Computed values

* orthorhombic Ni3Cu3Sn2 (Pmm2, No. 25), +3% [010]/[001] shear strain: PBE density of electronic states g(E) within roughly 0.2 eV on either side of the Fermi level 0.539 states/eV per atom, strain-induced change in total energy 1.475 meV atom⁻¹, σ_shear 1.169 GPa
* tetragonal CdPb3SeTe3 (P4/mmm, No. 123), constrained to the CdHg3SeTe3 lattice: PW91 (remark: doubtful) density of electronic states g(E) within roughly 0.2 eV on either side of the Fermi level 0.068 states/eV per atom
* trigonal ZrTa2C2Si (P-3m1, No. 164): r2SCAN density of electronic states g(E) within roughly 0.2 eV on either side of the Fermi level 0.562 states/eV per atom
* HfNbSe4, isolated sheet: r2SCAN (remark: doubtful) density of electronic states g(E) within roughly 0.2 eV on either side of the Fermi level 0.382 states/eV per atom
* LuIn3 (Pm-3m), -2.4% biaxial strain in the (001) plane: PBE+D3 density of electronic states g(E) within roughly 0.2 eV on either side of the Fermi level 0.417 states/eV per atom, strain-induced change in total energy 8.814 meV atom⁻¹, average of the two in-plane principal stresses (tension taken as positive) -2.865 GPa
* NiAs-type nickel monotelluride: LDA density of electronic states g(E) within roughly 0.2 eV on either side of the Fermi level 0.595 states/eV per atom
* tetragonal TiVMnRu (P4mm, No. 99), constrained to the TiVMnFe lattice: PBE density of electronic states g(E) within roughly 0.2 eV on either side of the Fermi level 0.316 states/eV per atom, average Fermi velocity 4.386 10⁵ m/s
* HfTa3Si4 (Pmm2): LDA density of electronic states g(E) within roughly 0.2 eV on either side of the Fermi level 0.416 states/eV per atom
* hexagonal Sc2AgGeN4 (P-6m2, No. 187): PBE (remark: doubtful) density of electronic states g(E) within roughly 0.2 eV on either side of the Fermi level 0.218 states/eV per atom
* CoTi (Pm-3m): r2SCAN density of electronic states g(E) within roughly 0.2 eV on either side of the Fermi level 0.611 states/eV per atom, spin polarization around the Fermi energy 64.90 %, largest atomic spin magnetic moment 1.272 Bohr magnetons
* GePdO2 (P4/mmm): PBE density of electronic states g(E) within roughly 0.2 eV on either side of the Fermi level 0.383 states/eV per atom, average Fermi velocity 4.153 10⁵ m/s, shear modulus (VRH average) 23.42 GPa, Hill Young's modulus EH 65.98 GPa, elastic stiffness coefficient c11 294.2 GPa, elastic stiffness coefficient c12 149.7 GPa
* cubic Ti3GaN4 (Pm-3m, No. 221): PBEsol density of electronic states g(E) within roughly 0.2 eV on either side of the Fermi level 0.434 states/eV per atom
* Co3Pd3Sn2 (R3m): LDA density of electronic states g(E) within roughly 0.2 eV on either side of the Fermi level 1.062 states/eV per atom, spin polarization around the Fermi energy -56.32 %, largest atomic spin magnetic moment 1.582 Bohr magnetons
* tetragonal La2AuO4 (I4/mmm, No. 139): PBEsol (remark: doubtful) density of electronic states g(E) within roughly 0.2 eV on either side of the Fermi level 0.062 states/eV per atom
* Ni2Cu3Al3 (P-6m2): r2SCAN density of electronic states g(E) within roughly 0.2 eV on either side of the Fermi level 0.473 states/eV per atom
* Sc4Te2Se (R-3m): PBE density of electronic states g(E) within roughly 0.2 eV on either side of the Fermi level 1.016 states/eV per atom